DFT results

180° wall between polar domains on the (10-10) plane of wurtzite InN, zigzag inversion domain boundary IDB* | HSE06 on r2SCAN+rVV10 geometries (remark: not checked against measurements) | domain-wall energy 201.1 mJ/m² | domain-wall migration barrier per unit area 366.8 mJ/m²
α-cristobalite SiO2(101) (4.9 single silanols per nm²) with adsorbed BH3, non-dissociative adsorption, θ = 0.61 nm⁻² | rev-vdW-DF2//r2SCAN+rVV10 (remark: the same calculation in r2SCAN+rVV10 missed its lab check; counts from the monomer, though the vapour can be largely dimers) | adsorption energy E_ads (negative = exothermic) -0.88 eV
bare Ru(0001), reaction MoO2Cl2 → MoO2Cl* + Cl* at a full inhibitor layer of pyridine (bound by pyridine → pyridine*; 2.5 per nm²), 1.57 nm² cell, gas at 10 Pa | transition-state theory on r2SCAN+rVV10 (remark: not checked against measurements; a lower path may exist; from a constrained structure, not a true saddle; the inhibitors move aside, over an unknown barrier; the top may be a constrained point on the way into the layer; with estimated vibrations) | Arrhenius E_a of the reaction from the adsorbed state at 400 °C 1.72 eV | lg(A/s⁻¹) for the forward reaction of the adsorbed reactant, T = 400 °C 13.1 | base-10 logarithm of the unimolecular rate constant from the adsorbed state in s⁻¹ at 400 °C 0.2 | base-10 logarithm of the reverse rate coefficient in s⁻¹ at 400 °C -5.0 | log10 of the fraction of impinging molecules that react at 400 °C -0.2
initially bare Al(100), after adsorbing 18.9 O per nm², 1.27 nm² cell | rev-vdW-DF2//r2SCAN+rVV10 (remark: a rebuilt layer, which a real surface needn't reach; r2SCAN+rVV10 missed its lab check on level shifts) | work function 3.75 eV | ΔΦ relative to the unmodified surface -0.69 eV
tantalum silicide Ta2Si (space group I4/mcm, tetragonal), Cl_i defect | RPBE (remark: not checked against measurements) | formation energy relative to the most stable Cl site in the extreme Ta-rich limit, where a native defect has zero formation energy 3.32 eV | formation energy relative to the most stable Cl site in the extreme Si-rich limit, where a native defect has zero formation energy 2.59 eV | formation energy above that of the most favorable Cl site, for chemical potentials at the middle of their allowed range 1.64 eV
Mo deposition on a Mo(110) substrate by thermal ALD with sequential exposures to (η5-C5H5)2MoH2 and NH3, doses: 10 Pa for 2 s then 100 Pa for 10 s, with 5 s purges | a mean-field microkinetic model on rev-vdW-DF2 (worse than guessing on published processes) (remark: this model missed its lab check; the model has no sink for the precursor's carbon, so any that stays limits growth; no growth of Mo, with solid C favoured; that may be false, as this functional puts deposition too far uphill) | net Mo atom uptake per ALD cycle at 200 °C 0.00 atoms/nm² | net Mo atom uptake per ALD cycle at 300 °C 0.00 atoms/nm² | net Mo atom uptake per ALD cycle at 400 °C 0.012 atoms/nm²
OH-terminated amorphous InGaZnO4 (6.9 OH nm⁻²), reaction O-H* + SiHCl3 → O-SiHCl2* + HCl (first ligand exchange), in-plane supercell area of 1.16 nm² | rev-vdW-DF2//r2SCAN+rVV10 (remark: not checked against measurements; includes a rearrangement of the surface; one patch of a glass that a learned potential made; other bonds change too) | E_ads before reaction (negative = bound) -1.04 eV
TiAl3-type TaPd3, (110) single crystal, in-plane transport perpendicular to [1-11], fully diffuse surface scattering (p = 0) | r2SCAN + a Boltzmann size-effect model (remark: not checked against measurements; its bulk resistivity comes from a calculation that missed its lab check) | electrical resistivity at T = 295 K for a square cross-section interconnect line with 5 nm width 40.3 μΩ·cm | electrical resistivity at T = 295 K for a square cross-section interconnect line with 10 nm width 25.0 μΩ·cm | electrical resistivity at T = 295 K for a square cross-section interconnect line with 20 nm width 17.2 μΩ·cm
a 4-atom Ni cluster on Ti(0001), lowest form found, unreacted with the surface | r2SCAN+rVV10 (remark: this method missed its lab check; the slab's magnetism may be an artefact) | E_b = [n E_adatom/slab − E_cluster/slab − (n − 1) E_slab]/n 0.32 eV | detachment energy of one atom to an isolated adatom 0.45 eV | ΔE per atom relative to bulk metal 0.05 eV | binding energy per atom relative to free atoms (positive = bound) 4.80 eV | E_2 + E_2 − E_N (adsorbed clusters, N the total number of atoms) 0.53 eV
hydrogen-terminated Si(001)-2×1 surface, reaction BCl3(g) + H* → BCl2* + HCl(g) (exchange with a surface group; the two bonds swap partners) at a surface Si atom, A = 2.36 nm² per surface cell | transition-state theory on HSE06-D3(BJ)//r2SCAN+rVV10 (remark: not checked against measurements) | log10(k/s⁻¹) from the adsorbed state at 800 °C 5.8 | log10(k/s⁻¹) from the adsorbed state at 1000 °C 6.8
gaseous tris(dimethylamino)arsine (As(NMe2)3), N atom (bonded to 2 C and As; one of 3 alike), isolated, in vacuum | r2SCAN+rVV10 | length of the N–C bond 1.45 Å | length of the N–As bond 1.85 Å
aqueous [Ce(C6H4O2)(H2O)7]⁺, tricapped trigonal prismatic, doublet, ligand bound by 2 phenolic O; ligand, in any protonation state: catecholate | ωB97M-V/SMD//B3LYP-D4 with no outer waters | lowest Wiberg bond order from Ce to the ligand's phenolic O 0.48 | highest Wiberg bond order from Ce to the ligand's phenolic O 0.51 | minimum cerium–water Wiberg bond index 0.22 | max. WBI(Ce–OH2) 0.27
polar orthorhombic Hf0.5Zr0.5O2 whose cation sites are 3.12% La and 3.12% Gd, with 1.56% of the O sites vacant to compensate, fully relaxed Hf15Zr15LaGdO63 supercell, one special quasi-random structure | r2SCAN+rVV10 (remark: not checked against measurements) | mean electronic dielectric constant 4.86
intermetallic CuAl2 (space group I4/mcm, tetragonal), off-stoichiometric, +0.2 at.% Cu | r2SCAN + transition-state theory with r2SCAN vibrations (remark: this method missed its lab check on diffusion in compounds; a lower path may exist) | in-plane (basal) diffusion activation energy Q of Cu at 300 °C (net atomic transport, not tracer) 1.63 eV | log10 D of Cu (D in cm²/s, net transport, not tracer) at 100 °C, perpendicular to the c axis -26.6 | log10 D of Cu (D in cm²/s, net transport, not tracer) at 300 °C, perpendicular to the c axis -19.2 | log10 D of Cu (D in cm²/s, net transport, not tracer) at 400 °C, perpendicular to the c axis -16.9 | pre-exponential factor of the net-transport (non-tracer) diffusion coefficient of Cu in the basal plane 2e-05 cm²/s | V_a of basal-plane D_Cu (net-transport diffusivity, not tracer) 1.00 atomic volumes
initially bare AlN(10-10) surface at HBr coverage of 6.5 nm⁻², surface area of 0.93 nm² per cell | r2SCAN+rVV10 | Bader charge state (average net charge) of newly added Br attached to 1 Al -0.79 e | mean Br-Al bond distance for added Br coordinated to 1 Al 2.292 Å
gaseous MgF, name: magnesium monofluoride | binary-encounter-Bethe (BEB) theory on Hartree-Fock orbitals with an ωB97M-V threshold (remark: not checked against measurements) | 50 eV total electron ionisation (EI) cross-section 3.76 Å² | 70 eV total electron ionisation (EI) cross-section 3.82 Å² | 100 eV total electron ionisation (EI) cross-section 3.65 Å² | 200 eV total electron ionisation (EI) cross-section 2.91 Å² | 500 eV total electron ionisation (EI) cross-section 1.75 Å² | 1000 eV total electron ionisation (EI) cross-section 1.08 Å²
diamond-cubic Ge (space group Fd-3m, cubic), V_Ge–B_Ge complex, S = 1/2 center of roughly Cs symmetry in charge state 0, lattice constants from experiment | hybrid DFT (HSE06) (remark: sensitive to the k-mesh) | sum of B atomic spin populations 0.00 electrons | sum of Ge atomic spin populations 1.00 electrons
rock salt GaN with Ca on 16.7% of the cation sites and Zr on 16.7% of the cation sites, stress-free, one quasi-random Ga32Ca8Zr8N48 cell | DFT (LDA) (remark: the same calculation in r2SCAN+rVV10 missed its lab check) | E − E_wz 342.0 meV per formula unit
gaseous MoO2(OEt), name: ethoxodioxomolybdenum | ωB97X-D3(BJ) | Hirshfeld charge q(Mo) 0.88 e | Hirshfeld charge of each terminal oxygen attached directly to the central molybdenum -0.38 e | net Hirshfeld charge on the ethoxide ligand -0.12 e | net Hirshfeld spin population at the Mo site 0.94 | Hirshfeld ρ_s per terminal O at the central Mo 0.02 | Hirshfeld ρ_spin(OEt) 0.01
Ru on Ta's site in amorphous Ru50Ta50, mean over sites | DFT (r2SCAN) (remark: a learned potential made the glass) | Bader partial charge of ruthenium -0.55 e | QTAIM atomic volume of Ru 17.1 Å^3 | on-site magnetic moment of Ru 0.0 μB | first-neighbour distance of the Ru atom 2.55 Å
clean (100) surface of TiN, MoO2Br2 adsorbed on a full inhibitor layer of bis(dimethylamino)dimethylsilane (bound by SiMe2(NMe2)2 → SiC4H12N* + C2H6N*; 1.1 per nm²), A = 1.78 nm² per cell | transition-state theory on optB88-vdW//r2SCAN+rVV10 (remark: not checked against measurements; with estimated vibrations) | Arrhenius activation energy of molecular desorption at 400 °C 3.58 eV | 250 °C rate constant for desorption as the intact molecule, as log10(k/s⁻¹) -15.4 | 400 °C rate constant for desorption as the intact molecule, as log10(k/s⁻¹) -7.7 | 550 °C rate constant for desorption as the intact molecule, as log10(k/s⁻¹) -2.9
the reaction 4 Ti(CH3)Cl3(g) + 5/2 [AlH(CH3)2]2(g) → TiAl2(s) + 3 TiCl4(g) + 3 Al(CH3)3(g) + 5 CH4(g) | CCSD(T) with measured sublimation enthalpies and rev-vdW-DF2's formation energy of the solid | change in enthalpy on reaction, ΔH, at 298 K -2.61 eV
the aqueous cleavage of the Si-O bond of Si(OSiH3)2F-OSiH3 (a cluster model of SiO2) by H2O2 (keeping its O-O bond), 3 further explicit waters, etchant at 1 mol/L, associative path | LC-ωPBE-D3(BJ)/SMD//B3LYP-D4 (remark: this method missed its lab check; in ωB97M-V/SMD it lies below a neighboring minimum, so is no barrier from that side) | Gibbs energy of activation for TS1 measured from the separated reactants (Si-O formation and H transfer, 25 °C) 54.6 kJ mol⁻¹
the gas-phase dissociative ionization e⁻ + InH2Et → InH2 + C2H5⁺ + 2 e⁻ | PBE0-D3(BJ)//ωB97X-D3(BJ) (remark: not checked against measurements) | thermochemical reaction threshold ΔE(0 K) 10.54 eV
clean (111) facet of Cu, full inhibitor layer of butanethiol (bound by BuSH → C4H9S* + ½ H2), 1.48 nm² supercell, coverage of 6.1 molecules/nm² | RPBE//r2SCAN+rVV10 (remark: r2SCAN+rVV10 missed its lab check on layers' densities and losses) | mean per-molecule reaction energy (ΔE) 0.09 eV | reaction energy of re-inserting the least stable molecule into the layer 0.62 eV
Si32C16O48H32 supercell representing OSG (SiCOH) with one CH2 bridge per three oxygen bridges, reaction Si-C + HCl → Si-Cl + H-C of one molecule with one Si-C bond, a single typical 1.84 Å bond between the attacked Si (bound to 3 O, 1 C) and the leaving C (bound to 2 H, 2 Si, angles to the bond 105°, 106°, 132°) | r2SCAN on r2SCAN+rVV10 geometries (remark: barely checked against measurements; the glass is a bond-switching model; probably about 0.2 eV too low, to judge by coupled cluster on molecules) | E(TS) − E(free molecule) − E(empty glass) 1.91 eV | barrier height from the molecule's lowest-energy configuration adjacent to the bond 2.08 eV
bare W(110), MoOCl4 adsorbed on a full inhibitor layer of bis(dimethylamino)dimethylsilane (bound by SiMe2(NMe2)2 → SiC4H12N* + C2H6N*; 1.3 per nm²), less one molecule per cell,, 1.48 nm² cell | transition-state theory on optB88-vdW//r2SCAN+rVV10 (remark: not checked against measurements; its electronic state is in doubt; with estimated vibrations) | Arrhenius activation energy of molecular desorption at 400 °C 5.20 eV | 250 °C rate constant for desorption as the intact molecule, as log10(k/s⁻¹) -32.1 | 400 °C rate constant for desorption as the intact molecule, as log10(k/s⁻¹) -20.9 | 550 °C rate constant for desorption as the intact molecule, as log10(k/s⁻¹) -13.9
surface reaction SiHN(CH3)2(a) → N(CH3)2(a) + SiH(a) over Ni-terminated Ni2Si(100) (δ phase, axes b < a < c) | r2SCAN+rVV10//rev-vdW-DF2 (remark: not checked against measurements) | reaction energy with each species adsorbed separately 0.31 eV
the aqueous cleavage of the Si-Br bond of SiH2(SiH3)-Br (a cluster model of silicon after a halogen's etch) by water (helped by HF), 3 further explicit waters, etchant at 1 mol/L, associative path | PBE0-D3(BJ)/SMD//B3LYP-D4 (remark: this method missed its lab check; no saddle was found, so a constrained structure stands in for it) | G_rel of the 1st TS (forming Si–O bond, 25 °C, zero at separated reactants) 32.0 kJ mol⁻¹
a-InGaZnO (In:Ga:Zn = 2:1:1), O atom (bonded to 1 In and 2 Ga; 2.75 Å from the defect) at interstitial H (charge -1; as a hydroxyl; nearest metals In at 2.5 Å, In at 2.7 Å, Zn at 2.7 Å, In at 2.8 Å and Ga at 3.0 Å) | LAK on r2SCAN geometries (remark: such values missed their lab check; a learned potential made the glass; metals trap two of the electrons, and in HSE06 such forms are almost never as stable as charge +1; includes a lasting rearrangement of the glass) | ¹⁷O quadrupole coupling C_Q (eQV_zz/h) 5.62 MHz
4H-SiC, C_i–P_Si complex, 4H polytype, charge +1, spin 1, on the hexagonal site of Si, about Cs symmetry, nucleus: C with 4 Si at 1.85 to 1.89 Å, 2.73 Å from the atom with the most spin, mean of 2 alike | r2SCAN on HSE06 geometries | integrated spin magnetization in the atom's Voronoi volume 0.038 electrons
gas-phase reaction HfCpCl3 + Si(OH)(OSiH3)3 → Hf(OSi(OSiH3)3)Cl3 + CpH, second reactant: a molecular model of a lone silanol; surface modeled: silica | ωB97M-V//ωB97X-D3(BJ) (remark: not checked against measurements; another of the model's groups binds in the highest saddle, which may lie too low) | ΔH‡ (298 K, singlet path, vs. separated reactants) 46.7 kJ mol⁻¹